trigonal Te (tellurium) (space group P3$_{1}$21)
functional: derived from r²SCAN and from AFQMC on cohesion (with the RPA's size correction)
AFQMC cohesive energy per unit volume: 0.0652 eV/Å³

alpha-SrCN2 (space group Pnma)
functional: derived from r²SCAN and from AFQMC on cohesion (with the RPA's size correction)
AFQMC cohesive energy per unit volume: 0.338 eV/Å³

orthorhombic magnesium silicon nitride (space group Pna2$_{1}$)
functional: derived from r²SCAN and from AFQMC on cohesion (with the RPA's size correction)
AFQMC cohesive energy per unit volume: 0.508 eV/Å³

rhombohedral TlSbTe$_{2}$ (thallium antimony telluride) (space group R$\bar{3}$m)
functional: derived from r²SCAN and from AFQMC on cohesion (with the RPA's size correction)
AFQMC cohesive energy per unit volume: 0.0795 eV/Å³

tetragonal LiSiBO$_{4}$ (space group I$\bar{4}$)
functional: derived from r²SCAN and from AFQMC on cohesion (with the RPA's size correction)
AFQMC cohesive energy per unit volume: 0.657 eV/Å³

Sc2OSe2 (space group C2/m)
functional: derived from r²SCAN and from AFQMC on cohesion (with the RPA's size correction)
AFQMC cohesive energy per unit volume: 0.280 eV/Å³

chalcopyrite MgSiAs2 (space group I-42d)
functional: derived from r²SCAN and from AFQMC on cohesion (with the RPA's size correction)
AFQMC cohesive energy per unit volume: 0.148 eV/Å³

β-silicon carbide
functional: derived from r²SCAN and from AFQMC on cohesion (with the RPA's size correction)
AFQMC cohesive energy per unit volume: 0.626 eV/Å³

BeGeN2 (space group Pna21)
functional: derived from r²SCAN and from AFQMC on cohesion (with the RPA's size correction)
AFQMC cohesive energy per unit volume: 0.556 eV/Å³